rock-salt AlN co-doped with 25 at.% Ca and 25 at.% Hf (cation basis), fully relaxed, single Al₂₄Ca₁₂Hf₁₂N₄₈ SQS
functional: DFT-LDA
remark: the same calculation in HSE06 missed its lab check
calculated VBM–CBM gap (counting any defect levels): 1.39 eV

Co(0001) with 1.2 Br per nm² on its terrace, etch step *Co + *Br → CoBr(g) (the Co is an adatom, and takes Br from the terrace), 0.84 nm² cell
functional: rev-vdW-DF2//r²SCAN+rVV10
remark: not checked against measurements; the open-shell product is less sure; the product is barely a minimum
E_des(product): 3.72 eV

Mo (Im-3m), interstitial He at the coherent twin boundary on (112)
functional: RPBE on r²SCAN geometries
remark: not checked against measurements; may not be converged with the cell's size
defect–fault interaction energy at the energetically preferred fault site, negative if attractive: -0.778 eV

gas-phase reaction Sn(iPr)(NMe2)3 + NH3 → Sn(iPr)(NH2)(NMe2)2 + HNMe2
functional: PBE0-D3(BJ)
remark: not checked against measurements
reaction enthalpy at 298 K: 2.1 kJ mol⁻¹
molar reaction entropy Δ_rS_m at 298 K and 1 bar: 35 J/(mol K)

polar orthorhombic (Pca21) ZrO2 with Pr on 6.25% of the cation sites and compensating vacancies on 1.56% of the O sites, stress-free, one quasi-random Zr30Pr2O63 cell
functional: r²SCAN+rVV10
remark: not checked against measurements
mean electronic dielectric constant: 5.00

isolated slab with 6 metal-atom layers built from bulk P42/nmc Hf₀.₅Zr₀.₅O₂ in the (110) orientation, orientation given in the axes of a 3.6 × 3.6 × 5.2 Å cell, Hf planes alternating with Zr planes, 2 HF per surface, in-plane cell area 26 Å²
functional: r²SCAN+rVV10
remark: not checked against measurements; it may have no barrier to the lower form; only metastable
surface energy per unit area (mean of both faces, relative to the crystal and free HF at 0 K): -1.02 J/m^2
E − E_ref (ref.: bulk monoclinic P21/c with isolated HF at 0 K): -184.5 meV per cation
energy of adsorption on the initially bare film, per HF (negative when energetically favoured): -2.633 eV
excess energy over the most stable geometry identified for the same slab: 11 meV per cation

H impurity at the Sigma 11 (113) symmetric tilt boundary about [11̄0] in fcc Al, 1 solute atom per 0.93 nm²
functional: RPBE
remark: only its sign in r2SCAN was checked against measurements
Rice-Wang ΔW_sep per solute, no solute migration to a better surface site after cleavage (< 0 embrittling): -0.44 eV

D513 Ni2Al3(11-20) / 7.4 F atoms per nm² / D513 Ni2Al3(11-20) junction, written bottom/top, parallel close-packed rows
functional: r2SCAN meta-GGA
remark: this method missed its lab check; an idealized interface; a lower structure may exist
W_sep,min: 2.00 J/m^2